Simulation summary

Calculations on orthorhombic K$_{2}$AlF$_{5}$ (Cmcm, orthorhombic) with HSE06 hybrid DFT yield a calculated smallest direct gap of 8.39 eV. Calculations on orthorhombic Cs$_{2}$AgBr$_{3}$ (Pnma, orthorhombic) with r2SCAN+rVV10 yield a volume per atom of 38.0 A^3/atom.